barium nickel palladium arsenide (BaNiPdAs₂) (space group I-4m2, No. 119) | r2SCAN | electrons per atom (filled shells, Ba 5p) 6.0 | band centre from the Fermi level (filled shells, Ba 5p) -13.81 eV | electrons per atom (filled shells, Ni 3d) 8.9 | band centre from the Fermi level (filled shells, Ni 3d) -1.81 eV | electrons per atom (filled shells, Pd 4d) 9.2 | band centre from the Fermi level (filled shells, Pd 4d) -3.83 eV
iron beryllium silicide (FeBeSi) (space group Fdd2, No. 43) | r2SCAN shifted to the HSE06 gap | refractive index at 589 nm (along a) 5.06 | refractive index at 589 nm (along b) 4.62 | refractive index at 589 nm (along c) 4.42
Mo₄Mn intermetallic (space group I4/m, No. 87) | r2SCAN | net magnetic moment 0.00 μB per atom
InSeO₃F (space group P-1, No. 2) | r2SCAN | distance to the next valence band 0.48 eV
Bi4O5Br2 (space group P21) | r2SCAN | energy above hull 0.0 meV/atom | cohesive energy 3.66 eV/atom | density 7.93 g/cm³ | formation energy with spin-orbit coupling -1.134 eV/atom
HfNbRu₂ intermetallic (space group P4/mmm, No. 123) | r2SCAN | volume 16.3 Å³ per atom
thallium bismuth manganese chloride (TlBiMnCl₆) (space group P-31c, No. 163) | r2SCAN+U+rVV10 | electron density of states mass 1.7 m_e | effective density of conduction states at 300 K 5.4e+19 per cm³ | distance to the next conduction band of its spin 0.00 eV | hole mass 2.5 m_e | hole density of states mass 4.6 m_e | effective density of valence states at 300 K 2.5e+20 per cm³
Ti₂Rh₂Zn₃ intermetallic (space group C2/m, No. 12) | r2SCAN | mean Bader basin volume (Ti) 10.0 Å³ | mean Bader basin volume (Rh) 20.7 Å³ | mean Bader basin volume (Zn) 13.9 Å³
YPdGa₃ intermetallic (space group Pnma, No. 62) | r2SCAN | absorption of a small sphere in water (400 to 700 nm) 13 μm²/μm³ | absorption of a small sphere in water (700 to 1350 nm) 5.7 μm²/μm³
InNb₄C₂Sb (space group P-6m2, No. 187) | r2SCAN | states at the Fermi level 0.36 per eV per atom
manganese palladium telluride (MnPdTe₂) (space group R3m, No. 160) | r2SCAN+rVV10 | absorption of a small sphere in water (400 to 700 nm) 25 μm²/μm³ | absorption of a small sphere in water (700 to 1350 nm) 11 μm²/μm³
platinum copper germanide (Pt₆Cu₅Ge) (space group Cmmm, No. 65) | r2SCAN | reflectance (450 nm) 56 % | reflectance (550 nm) 56 % | reflectance (633 nm) 59 % | reflectance (650 nm) 59 %